DFT results

Calculations on Lu2AgO3(OH) (P21/m, #11) with DFT (r2SCAN) yield an atomic volume of 13.8 Å³/atom.

With r2SCAN+D4, we obtain for Bi4AuTe3 (R-3m, #166) an atomic volume of 32.1 Å³/atom.

With DFT (r2SCAN), we obtain for the (010) facet of HfTiN (Pmn21, #31) a work function of 3.29 eV.

Calculations on Mg23ZnSb4As4N8 (Amm2, #38) with DFT (r2SCAN) yield a shear modulus of 71 GPa and an elastic modulus (E) of 169 GPa.

Calculations on MgNiRhIn (F-43m) with DFT (r2SCAN) yield a formation energy from the elements of -0.38 eV per atom.

Calculations on triclinic MoO3·H2O with DFT (r2SCAN) yield a shear modulus of 14 GPa and an elastic modulus (E) of 37 GPa.

With r2SCAN+rVV10, we obtain for Sn3O4F4 (P21/c, #14) a crystallographic density D_x of 5.76 g/cc, an energy above the lowest-energy combination of other phases of 71 meV per atom and an atomization energy per atom of 4.51 eV per atom.

With DFT (r2SCAN), we obtain for W2Si (P4/mmm, #123) a crystallographic density D_x of 14.91 g/cc, an energy above the lowest-energy combination of other phases of -1 meV per atom and a Fermi-level density of states of 0.27 per eV per atom.

With r2SCAN+rVV10, we obtain for AlSeI (Pnma, #62) a shear modulus of 13 GPa and an elastic modulus (E) of 31 GPa.

Calculations on the (10-10) facet of Ti2PN (P63/mmc, #194) (slab: large) with the study of adsorption in BEEF-vdW (on RPBE's structures) yield a Bayesian error estimate σ for the adsorption energy of hydrogen (BEEF-vdW) of 0.08 eV.

Calculations on EuY2Sc2HfO8(O2)2 (Cm, #8) with DFT (r2SCAN) yield a crystallographic density D_x of 6.11 g/cc, an energy above the lowest-energy combination of other phases of 138 meV per atom and an atomization energy per atom of 6.37 eV per atom.

Calculations on PtSc6Cl10 (P-1, #2) with HSEsol yield a formation energy from the elements of -2.04 eV per atom.

Calculations on Sr2TiGeO6 (P4/mmm, #123) with hybrid DFT (HSE06) yield a calculated smallest direct gap of 3.86 eV.

With HSE06+D3, we obtain for CuBTe2 (Pna21, #33) a calculated bandgap of 1.74 eV.

With an optimally tuned hybrid with spin-orbit coupling, we obtain for K12(AsO5)(AsO4)3 (P1) a calculated bandgap of 7.16 eV.

Calculations on full-Heusler Co2HfSn with DFT (r2SCAN) yield a crystallographic density D_x of 11.45 g/cc, an energy above the lowest-energy combination of other phases of -59 meV per atom, an atomization energy per atom of 5.16 eV per atom and a Fermi-level density of states of 0.18 per eV per atom. Experiment gives it a density of 11.56 g/cm³ (AlCu2Mn type, X-ray density).

With DFT (r2SCAN), we obtain for Co4GeP3 (P21/m) (remark: the magnetic order is undecided) a max. atomic moment of 0.21 Bohr magnetons, a magnetization of 0.06 T, a spin polarization ratio at the Fermi energy (absolute value) of 35 % and an energy by which FM order is favored over the best competing order of 1 meV per magnetic atom.

Calculations on NaCaBiMoO6 (Pna21) with DFT (r2SCAN) yield a total magnetic moment per atom of 0.00 Bohr magnetons per atom.

With DFT (r2SCAN), we obtain for Ni4CuGa3 (Im-3m, #229) an atomic volume of 11.6 Å³/atom.

With DFT (r2SCAN), we obtain for CsK2Bi2Ta3O12 (C2/m, #12) a total magnetic moment per atom of 0.00 Bohr magnetons per atom.

Calculations on Cu2InAlSe3S (P1) with r2SCAN+rVV10 yield a largest {hkl} Wulff area fraction of 14 % and a degree of sphericity of the equilibrium crystal habit of 0.92.

With DFT (r2SCAN), we obtain for low-temperature Mn4Al11 a calculated bandgap of 0.00 eV.

With DFT (r2SCAN), we obtain for Mg3Zn2O5 (C2/m) an atomic volume of 9.5 Å³/atom.

With DFT (r2SCAN), we obtain for GdAg8CuHg14Ga8S32 (P1, #1) a shear modulus of 16 GPa and an elastic modulus (E) of 45 GPa.

Calculations on the (120) facet of CoNi2B (Pnma, #62) with DFT (r2SCAN) yield a γ_surf of 2.63 J/m².

With DFT (r2SCAN), we obtain for Sr2AuAs (I41/amd, #141) (no spin) a crystallographic density D_x of 5.72 g/cc and an atomization energy per atom of 3.52 eV per atom.

With DFT (r2SCAN), we obtain for K2Mg4TiF14 (C2/m) a formation energy from the elements of -3.69 eV per atom.

Calculations on LaRuH5 (Immm, #71) with DFT (r2SCAN) yield a formation energy from the elements of -0.53 eV per atom.

Calculations on Mg3N2 (magnesium nitride) (R-3, #148) with DFT (r2SCAN) yield a bulk modulus B_0 of 97 GPa.

Calculations on a neutral oxygen-site vacancy (VO) in Ba3Nb2O7 (I4/mmm, #139) with DFT (r2SCAN) yield a vacancy-induced change in total magnetic moment of 0.24 Bohr magnetons.

With DFT (r2SCAN), we obtain for Ba2CuTaNb2O10 (P4/mmm) a formation energy from the elements of -2.88 eV per atom.

With r2SCAN+U, we obtain for Mg3VO4 (Cmmm, #65) an atomic volume of 9.5 Å³/atom.